Mo5Nb (Cmmm, no. 65) by PET-OMat-S (machine-learned potential) -> lowest zone-center optical phonon frequency (negative if imaginary) 160.3 cm-1
Ca2AsN3 (Cmc21) by MACE-MPA-0 (machine-learned potential) -> lowest zone-center optical phonon frequency (negative if imaginary) 138.2 cm-1
Bi2KO6Sc (R3, no. 146) by PBEsol -> lowest zone-center optical phonon frequency (negative if imaginary) 111.8 cm-1
Hg3S2Se2Zn (Cmm2, no. 35) by PET-OMat-S+D3(BJ) (machine-learned potential) -> lowest zone-center optical phonon frequency (negative if imaginary) 16.01 cm-1
FeLiNbSn (F-43m, no. 216) by PBEsol -> lowest zone-center optical phonon frequency (negative if imaginary) 196.4 cm-1, orientationally averaged electronic relative permittivity εr,∞ 28.33, mean long-wavelength refractive index 5.323, signed birefringence (nε − nω) 0.000
BiO4Sc (Cmmm, no. 65) by PBEsol -> lowest zone-center optical phonon frequency (negative if imaginary) 92.77 cm-1, R at 589 nm 21.32 %, index of refraction at 589 nm 2.627, Im(ñ) at 589 nm 0.447, index of refraction at 193 nm 2.183
AgAlLiS4Sc (I-4, no. 82) by PET-OMat-S (machine-learned potential) -> lowest zone-center optical phonon frequency (negative if imaginary) 57.18 cm-1
rock-salt potassium bromide, +1.5% uniaxial deformation along [111] by PBEsol -> lowest zone-center optical phonon frequency (negative if imaginary) 110.6 cm-1, orientationally averaged electronic relative permittivity εr,∞ 2.610, mean long-wavelength refractive index 1.615, signed birefringence (nε − nω) 0.002 [measured: unstrained KBr (Fm-3m): refractive index 1.52 (at 10000 nm); unstrained KBr (NaCl type, Fm-3m): electronic permittivity 2.33]
AsCaMgPSr (Cmc21, no. 36) by PBEsol -> lowest zone-center optical phonon frequency (negative if imaginary) 80.36 cm-1
cadmium aluminate (Imma, no. 74) by HSE03 -> lowest zone-center optical phonon frequency (negative if imaginary) 81.14 cm-1
CrF6Ge (R-3, no. 148) by PBEsol -> lowest zone-center optical phonon frequency (negative if imaginary) 67.46 cm-1
ordered CdS0.5Se0.5, 2D form by PET-OMat-S (machine-learned potential) -> lowest zone-center optical phonon frequency (negative if imaginary) 51.85 cm-1